DFT results

a-InGaZnO<sub>4</sub> (low density, 4.75 g/cc), In atom (neighbours O at 2.12, 2.12, 2.16, 2.20 and 2.20 Å; nearest metal Zn at 2.98 Å; 5.64 Å from the defect) at an O vacancy holding one H (charge 0; as H on metal; the missing O was bonded to 2 Ga and 1 Zn; nearest metals Zn at 1.7 Å, Ga at 1.7 Å, Ga at 2.7 Å, Ga at 3.6 Å and In at 3.8 Å) by LAK on r2SCAN geometries (remark: a learned potential made the glass; it may ionize in a larger cell; this form is never the stable one in HSE06) => net s spin on the atom (in its PAW sphere) 0.012 electrons, net p spin on the atom (in its PAW sphere) 0.008 electrons, net d spin on the atom (in its PAW sphere) 0.007 electrons